Simulation summary

[PBEsol] lithium niobate (R3m): bulk modulus = 140 GPa; vs lab value: LiNbO3 (R3c): bulk modulus 112 GPa
[Stillinger-Weber (force field)] Hg₄CdSe₄Te (Imm2): bulk modulus = 49 GPa
[PBEsol] Nb₂Ti₃Mo₄ (P-3m1): bulk modulus = 190 GPa
[PET-OMat-S (machine-learned potential)] NiCo₄ (I4/mmm): bulk modulus = 170 GPa
[r2SCAN] TaCo (P21/m): bulk modulus = 248 GPa
[PET-OMat-S (machine-learned potential)] Y₂Hf₃N₄ (P-3m1): bulk modulus = 178 GPa
[PBEsol] Ni₂GaS₄ (Fd-3m): bulk modulus = 107 GPa
[PBEsol] CoAg₂Sn₄ (C2/m): bulk modulus = 87 GPa
[HSE06] TiInBr₆ (R-3): bulk modulus = 18 GPa
[r²SCAN+rVV10] CsPb2F5 (I4/mmm): bulk modulus = 39 GPa
[PET-OMat-S (machine-learned potential)] Sc₄Pd₂AgIn (R-3m): bulk modulus = 88 GPa
[PET-MAD-S 1.6 (machine-learned potential)] Zr3TiC2Sn2 (P3m1): bulk modulus = 112 GPa
[Stillinger-Weber (force field)] Cd₂ZnSe₂Te (I-4m2): bulk modulus = 52 GPa
[HSE06] RbK₄CuBi₂ (R-3m): bulk modulus = 14 GPa
[PBEsol] Cr₆O (P-31m): bulk modulus = 272 GPa
[PBEsol] Ag₆CdIn (P4/mmm): bulk modulus = 107 GPa